First-principles data

TaAu5 [P4/mmm] was studied in EAM (force field) (remark: doubtful: it relaxed to a cell whose proportions differ from the given one's by over 8%; without LO-TO splitting), where its ω_max(Γ) equals 123 cm⁻¹.

Mg2HgZnTe4 [Pmm2, orthorhombic] was studied in N12 (remark: without LO-TO splitting), where its ω_max(Γ) equals 255 cm⁻¹.

Within r²SCAN, Y2HfN3 [P-3m1, trigonal] (remark: without LO-TO splitting) is found to have an ω_max(Γ) of 524 cm⁻¹.

Within HSE06, Lu2In3Ga3N8 [P3m1, trigonal] (in the unit cell of Sc2In3Ga3N8) (remark: without LO-TO splitting) is found to have an ω_max(Γ) of 752 cm⁻¹.

ZrTaAg [P4/nmm, tetragonal] was studied in PET-OMAD-S (machine-learned potential) (remark: without LO-TO splitting), where its ω_max(Γ) equals 184 cm⁻¹.

Within HSE06, Zr2MoAu [Fm-3m] (remark: without LO-TO splitting) is found to have an ω_max(Γ) of 191 cm⁻¹.

Within r2SCAN+D3(BJ)-ATM, InGaSTe2 [Cc, monoclinic] (remark: without LO-TO splitting) is found to have an ω_max(Γ) of 371 cm⁻¹.

Within r²SCAN, ordered Sn0.5Ge0.5O2 [P2/c, monoclinic] (remark: without LO-TO splitting) is found to have an ω_max(Γ) of 791 cm⁻¹.